[r2SCAN meta-GGA] barium titanium niobium oxide (BaTi₂Nb₂O₆) (P4/mmm, #123), neutral vacancy on the Ti sublattice (VTi), 33-atom cell: mean radial shift ⟨Δr⟩ of the defect's first neighbours (negative if inward) = 0.188 Å, maximum host-atom displacement = 0.234 Å
[r2SCAN meta-GGA] Cs₅AuO₂Se (P4/mmm, #123), neutral vacancy on the Se sublattice (VSe), 36-atom cell: mean radial shift ⟨Δr⟩ of the defect's first neighbours (negative if inward) = 0.175 Å, maximum host-atom displacement = 0.300 Å
[r2SCAN meta-GGA] Zr-Mo-Au compound Zr₂MoAu (P4/mmm, #123), neutral Mo-on-Zr antisite (MoZr), 32-atom cell: mean radial shift ⟨Δr⟩ of the defect's first neighbours (negative if inward) = -0.047 Å, maximum host-atom displacement = 0.073 Å
[r2SCAN meta-GGA] tantalum palladium antimonide (TaPd₉Sb₂) (P4/mmm, #123), neutral Ta-on-Pd antisite (TaPd) (site 4 of 4), 24-atom cell: mean radial shift ⟨Δr⟩ of the defect's first neighbours (negative if inward) = 0.014 Å, maximum host-atom displacement = 0.164 Å
[r2SCAN meta-GGA] Cd₇HgS₇Se (R3m, #160), neutral vacancy on the Cd sublattice (VCd) (site 7 of 7), 48-atom cell: mean radial shift ⟨Δr⟩ of the defect's first neighbours (negative if inward) = -0.060 Å, maximum host-atom displacement = 0.134 Å
[r2SCAN meta-GGA] sodium lithium tantalum sulfide (Na₂LiTaS₄) (P4̄2m, #111), neutral Ta-on-Li antisite (TaLi), 32-atom cell: mean radial shift ⟨Δr⟩ of the defect's first neighbours (negative if inward) = -0.140 Å, maximum host-atom displacement = 0.227 Å
[r2SCAN meta-GGA] BaCa2As2O8 (R-3), neutral Ca vacancy, 26-atom cell: mean radial shift ⟨Δr⟩ of the defect's first neighbours (negative if inward) = 0.185 Å, maximum host-atom displacement = 0.276 Å
[DFT (PBEsol)] barium iron nitride (BaFeN₃) (P1̄, #2), neutral vacancy on the N sublattice (VN) (site 1 of 3), 30-atom cell: mean radial shift ⟨Δr⟩ of the defect's first neighbours (negative if inward) = 0.525 Å, maximum host-atom displacement = 1.654 Å